crystal, symmetry, system, method, remark, result
rhombohedral BaMg2Ag4Zn(11-20) surface, #166, thickness t = 11.5 Å, PBEsol, -, electronic density of states near the Fermi level (within about 0.2 eV) 0.506 states/eV per atom
monoclinic ordered Mg0.2Zn0.8, #12, "Ga_Zn defect (site 1 of 2), 1 of 24 replaced", MACE-MPA-0 (machine-learned potential), -, energy of substitution -0.02 eV
Sr3RhN3, P63/m, "neutral N vacancy, 28-atom cell", PBEsol, -, electronic density of states near the Fermi level (within about 0.4 eV) 0.637 states/eV per atom
Y2Cu2Ga, C2/c, -, MACE-MPA-0 (machine-learned potential), -, lowest zone-center optical phonon frequency (negative if imaginary) 70.52 1/cm
orthorhombic Hf5Ru6Sn(001) surface, #71, thickness t = 20.4 Å, HSE06, -, electronic density of states near the Fermi level (within about 0.2 eV) 0.234 states/eV per atom
Cu3SbS4, Pmn21, "Sc substituting for Cu (site 2 of 2), 1 in 12", PBEsol, -, energy of substitution -2.89 eV
HfBC, P-6m2, -, HSE06, -, computed band gap 0.00 eV
hexagonal Ta3S4(0001) surface, #176, thickness t = 8.3 Å, r2SCAN, -, electron work function 4.16 eV
tetragonal CaRhSiN, #129, -, PBEsol, without LO-TO splitting, highest optical phonon frequency at Γ 970 1/cm
trigonal ordered Sn0.5Ge0.5S0.75Se1.25, #156, "S_Sn^0 defect (next to 3 S and 3 Se), 36-atom simulation cell, with respect to the elemental phases", r²SCAN+D3(BJ), -, defect formation energy 2.55 eV
orthorhombic MnBiS2Cl, #62, "Va_Cl^0 defect, 40-atom simulation cell, with respect to the elemental phases", PBEsol, not the ground state, defect formation energy 2.90 eV
ZrTi2SnSe8, -, 2D form, PBEsol, -, electronic density of states near the Fermi level (within about 0.4 eV) 0.299 states/eV per atom